Crystal & Space group & Case & Method & Remark & Work function φ [eV] \\
\hline
TiPd & - & (010) slab, film thickness ~11 Å, plane indexed on the ordered lattice, Au replacing the outermost Pd atoms & DFT-r2SCAN & - & 4.63 \\
orthorhombic Rh2CoCu2Al5 (010) & Amm2, #38 & d_slab = 4.2 Å & DFT-PBEsol & - & 4.76 \\
rhombohedral CaPuO4 (11-20) & R-3m, #166 & d_slab = 7.7 Å & DFT-PBEsol & doubtful & 4.15 \\
tetragonal CoPtNi3Al3 (110) & P4mm, #99 & d_slab = 8.0 Å & r2SCAN+rVV10 & - & 4.99 \\
tetragonal Fe8Ga (110) & I4/mmm, #139 & d_slab = 17.9 Å & DFT-r2SCAN & - & 4.76 \\
orthorhombic ordered Hf0.5Ti0.5Te2 (110) & Imma, #74 & d_slab = 8.3 Å & DFT-PBEsol & - & 5.01 \\
cubic LaYPdCu (110) & F-43m, #216 & d_slab = 10.0 Å & r2SCAN+SOC & - & 2.84 \\
ScZrTiAl & P4/nmm & (100) surface, 8.3 Å film & DFT-PBEsol & - & 3.62 \\